First-principles data

| Compound | System | Method | Remark | Binding energy (positive if bound) relative to a free SH radical (charge +1 before and after) [eV] |
|---|---|---|---|---|
| a Ge dangling bond (backed by two Ge and one O) with added SH near the interface of HfO2 on Ge(001) | 0.3 Å into the Ge from interface 2, the lower (001) face of Ge against HfO2 | HISS | one site in one model; the site was built around H, so may be tight; a lower structure may be missing; not checked against measurements | 1.28 |